Pd5As (C2/m), r2SCAN structure, axes a < b < c by DFT (r2SCAN) => ⟨vF⟩ 4.06 ×10⁵ m/s
a-Si3N4 surface bearing 4.3 NH2 groups and 4.3 NH groups per nm², reaction Mo(C6H6)2 → Mo(C6H6)* + C6H6, 1.16 nm² cell by rev-vdW-DF2//r2SCAN+rVV10 (remark: not checked against measurements; a structure isn't fully relaxed; its edge-sharing tetrahedra may be unusually reactive; one patch of a glass that a learned potential made; the slab has a lower form) => ΔE, separated reactants → adsorbed products 0.46 eV, overall energy change of reaction from isolated reactants to isolated products 0.91 eV
antiparallel HfSe2 bilayer at the midpoint of the sliding path from AbC AcB to AbC BaC, at -4% biaxial strain, sites lettered from the bottom, anions in capitals by optB86b-vdW (remark: not checked against measurements; rough, as the gap is nearly or fully closed; sensitive to the choice of valence shells) => energy referenced to the AbC AcB stacking order 11.91 meV per unit cell, interlayer gap Δz between the interfacial atomic planes 3.179 Å
zirconium mononitride (ZrN) (Fm-3m), ruthenium diffusion via vacancies, on N's site, paired with a vacancy of N by RPBE on r2SCAN geometries (remark: the same calculation in r2SCAN missed its lab check) => Ea for diffusion at constant cv 2.81 eV
Ru(0001)/ZrAl(001) junction between hcp Ru and CrB-type ZrAl, listed from the bottom up, matched at 8:3 surface cells, strained by up to 2.8%, each crystal's close-packed rows turned from the last one's by 9° by r2SCAN + Landauer transport (remark: this method missed its lab check on sharp joins of pure metals; an idealized interface) => specific resistance 2.60 fΩ m², mean electron reflection probability for incidence from the lower Ru 85.5 %, mean interface reflection probability for electrons from the upper ZrAl 38.5 %, Landauer conductance per unit cross-sectional area 0.2390 ×10¹⁵ S/m²
a-InGaZnO (In:Ga:Zn = 2:1:1), O atom (neighbours In at 2.08 Å (which has 6 O), In at 2.16 Å (5 O), In at 2.26 Å (5 O), In at 2.26 Å (6 O)), defect-free, quenched sample 3, 1 eV broadening, energy scale calibrated to ZnO's measured peak by r2SCAN with half a core hole (remark: not checked against measurements; a learned potential made the glass) => maximum cross-section σ_max of the 1st of 3 O K-edge absorption peaks 1.01 Mb, σ_abs at O K-edge peak 2 of 3 1.02 Mb, peak absorption cross section σ_peak at the oxygen K edge (3rd peak out of 3) 0.70 Mb
a-InGaZnO4 with OH coverage of 6.9 nm⁻², Si atom (in Cl4HOSi2; bonded to 3 Cl and Si) of the adsorbed product of the step O-Si(SiCl3)Cl2* + H2O → O-Si(SiCl3)Cl(OH)* + HCl (earlier: Si2Cl6 binds at O-H and loses Cl as HCl; SiCl3 = trichlorosilyl), coverage 0.86 per nm² by r2SCAN ΔSCF on r2SCAN+rVV10 geometries (remark: not checked against measurements; one small patch, and a learned potential made the glass; the surface is metastable, as it has a lower form; the product may have lower forms) => Si 2p3/2 core-level shift (CLS) from the line of Si with bonds to 3 Cl and to Si in gas-phase Si2Cl6 -1.40 eV, initial-state Si 2p3/2 binding energy shift with respect to Si bound to 3 Cl and another Si in gaseous Si2Cl6 -0.63 eV, ΔBE_final-state(Si 2p3/2) vs. Si bonded to 3 Cl and Si in Si2Cl6(g) -0.77 eV
an isolated pair of neutral Li and Sr atoms, lowest electronic state found, the interaction energy over the bare nuclei's repulsion by scalar-relativistic r2SCAN (remark: not checked against measurements) => screening function at an interatomic distance of 2.4 Å 0.00112, screening function at an interatomic distance of 2.6 Å 0.000689, screening function at an interatomic distance of 2.8 Å 0.000151, screening function at an interatomic distance of 3 Å -0.000327
neutral Be atom interacting with a neutral As atom in vacuum, lowest electronic state found, relative to the separate atoms by scalar-relativistic ωB97M-V (remark: not checked against measurements) => energy relative to the separated atoms at R = 0.1 Å 9245.6 eV, energy relative to the separated atoms at R = 0.125 Å 6418.3 eV, energy relative to the separated atoms at R = 0.15 Å 4646.2 eV, energy relative to the separated atoms at R = 0.2 Å 2641.6 eV, energy relative to the separated atoms at R = 0.25 Å 1639.0 eV, energy relative to the separated atoms at R = 0.3 Å 1094.8 eV
the gas-phase dissociative ionization e⁻ + AlCl2(OSiH3) → AlCl(OSiH3) + Cl⁺ + 2 e⁻ by CCSD(T)//ωB97X-D3(BJ) (remark: not checked against measurements) => thermodynamic energy threshold E_thr at 0 K 17.92 eV
gaseous Hnacnac, name: N,N'-dimethyl-2,4-pentanediimine (enamine) by ωB97X-D3(BJ) => length of the shortest C-H bond 1.091 Å, longest C-H bond 1.104 Å, shortest C–C bond 1.376 Å, max. bond length d(C-C) 1.517 Å, length of the shortest C-N bond 1.295 Å, longest C-N bond 1.451 Å
diamond cubic silicon (Fd-3m), migration of the magnesium interstitial, path: the lowest for long-range travel, charge +2 by DFT (r2SCAN) (remark: this method missed its lab check) => migration energy Em at ΔV/V0 = -1.5% (hydrostatic) 1.129 eV, migration energy Em at ΔV/V0 = +1.5% (hydrostatic) 1.044 eV, migration energy at -2% biaxial strain in the (001) plane for the most favorable orientation 1.153 eV, migration energy at +2% biaxial strain in the (001) plane for the most favorable orientation 1.011 eV, activation energy for migration in the most favorable orientation, uniaxially stressed along [110] to -1% strain 1.076 eV, activation energy for migration in the most favorable orientation, uniaxially stressed along [110] to +1% strain 1.045 eV
amorphous HfO2 with 6.7 OH per nm², reaction O-H* + Ru(C6H6)(chd) → O-Ru(chd)(C6H6·H)* (Ru(C6H6)(chd) = (benzene)(1,3-cyclohexadiene)ruthenium), 1.19 nm² cell, gas at 10 Pa by transition-state theory on HSE06-D3(BJ)//r2SCAN+rVV10 (remark: r2SCAN+rVV10 missed its lab check on sticking probabilities; a lower path may exist; one patch of a glass that a learned potential made; with estimated vibrations) => common logarithm of the forward reaction rate coefficient (per second, from the adsorbed state) at 250 °C -10.2
stack of α-In2Se3 (fourfold side down), α-In2Se3 (fourfold side down) and α-In2Se3 (fourfold side up) (bottom to top) in AbBcA BaAcB AcBbA stacking, sites lettered from the bottom, anions in capitals by optB86b-vdW (remark: not checked against measurements; rough, as the gap is nearly or fully closed) => average electrostatic potential at the atoms of layer 2 relative to those of layer 1 (layers numbered from the bottom) -769.8 mV, average electrostatic potential at the atoms of layer 3 relative to those of layer 2 (layers numbered from the bottom) 86.5 mV
a-InGaZnO (In:Ga:Zn = 2:1:2), Zn atom (neighbours O at 1.98, 2.01, 2.06 and 2.11 Å; nearest metal In at 2.97 Å; 2.02 Å from the defect) at an O vacancy (charge +1; the missing O was bonded to 2 Ga and 1 Zn; nearest metals Ga at 1.7 Å, Zn at 2.0 Å, Ga at 2.3 Å, Zn at 3.0 Å and In at 3.1 Å) by DFT (r2SCAN) (remark: not checked against measurements; a learned potential made the glass; it may ionize in a larger cell; the isotropic part lacks core polarization; this form is never the stable one in HSE06) => isotropic value of the ⁶⁷Zn hyperfine A tensor 21.3 MHz, principal ⁶⁷Zn HFCC (smallest in magnitude) 17.5 MHz, intermediate-magnitude ⁶⁷Zn A-tensor principal component 19.0 MHz, principal ⁶⁷Zn HFCC (largest in magnitude) 27.4 MHz
indium(III) phosphide (InP) (F-43m), in shear on (110) along [001], other stresses relaxed by DFT-PBEsol (remark: the same calculation in r2SCAN missed its lab check) => ideal shear strength (first maximum of the true stress) 10.2 GPa